Compound & Space group & System & Functional & Remark & Result \\
\hline
Hf3Ge2 & P4/mbm & ε_biax = -1.2% in the (001) plane & DFT (PBEsol) & - & density of states within about 0.2 eV of the Fermi level 0.687 states/eV per atom; energy relative to the unstrained cell 4.549 meV/atom; mean in-plane stress, positive in tension -2.958 GPa \\
NbW2Re4 & I4mm & - & MS-PBEl & - & density of states within about 0.2 eV of the Fermi level 0.824 states/eV per atom \\
Co5Ni2 & I4/mmm & pressurized to 2 GPa & DFT (PBEsol) & - & density of states within about 0.2 eV of the Fermi level 1.079 states/eV per atom; spin polarisation near the Fermi level -72.04 % \\
TiMo2TaSi4 & Pmm2 & ε_biax = -1.2% in the (100) plane & DFT-LDA & doubtful & density of states within about 0.2 eV of the Fermi level 0.447 states/eV per atom \\
Lu3RuGa2Zn3 & P-62m & on the lattice of Sc3RuGa2Zn3 & DFT (PBEsol) & - & density of states within about 0.2 eV of the Fermi level 0.828 states/eV per atom; elastic constant C11 159.1 GPa; elastic constant C12 92.20 GPa; elastic constant C13 117.9 GPa; elastic constant C33 157.6 GPa; elastic constant C44 64.43 GPa \\
Pt3Cu4 & R3m & pressurized to 3 GPa & DFT (PBEsol) & - & density of states within about 0.2 eV of the Fermi level 0.493 states/eV per atom \\
Ruddlesden-Popper Sr2MoO4 & - & - & r2SCAN meta-GGA & - & density of states within about 0.2 eV of the Fermi level 0.344 states/eV per atom \\
BaVCoP2 & I-4m2 & pressurized to 1.5 GPa & r2SCAN meta-GGA & - & density of states within about 0.2 eV of the Fermi level 0.574 states/eV per atom; spin polarisation near the Fermi level -34.70 %; largest spin moment on one atom 1.302 μB \\
ordered CoGa0.75Al0.25 & R-3m & pressurized to 6 GPa & HSEsol & - & density of states within about 0.2 eV of the Fermi level 0.237 states/eV per atom \\
Ga5N3PAs & R3m & - & DFT (PBEsol) & doubtful & density of states within about 0.2 eV of the Fermi level 0.070 states/eV per atom \\
V2MoAl & P4_2/mmc & - & WC & - & density of states within about 0.2 eV of the Fermi level 1.469 states/eV per atom \\
CoFe3Ni4 & P4/mmm & +3% shear strain between [100] and [001] & AM05 & - & density of states within about 0.2 eV of the Fermi level 0.772 states/eV per atom; spin polarisation near the Fermi level -45.81 %; largest spin moment on one atom 2.479 μB \\
CrCu2Pd & Fm-3m & - & TASK & not the ground state & density of states within about 0.2 eV of the Fermi level 0.332 states/eV per atom; mean Fermi velocity 6.482 10⁵ m/s; spin polarisation near the Fermi level 14.65 %; largest spin moment on one atom 4.005 μB \\
Pd5Mn2Sb & I4/mmm & - & r²SCAN+rVV10 & - & density of states within about 0.2 eV of the Fermi level 0.363 states/eV per atom; largest spin moment on one atom 4.176 μB \\
WMn4Al & F-43m & - & vdW-DF-cx & - & density of states within about 0.2 eV of the Fermi level 1.377 states/eV per atom; spin polarisation near the Fermi level -0.05 % \\
FeMnNi3 & Cmcm & at 5 GPa & r2SCAN meta-GGA & - & density of states within about 0.2 eV of the Fermi level 0.497 states/eV per atom; spin polarisation near the Fermi level -42.15 %; largest spin moment on one atom 3.684 μB \\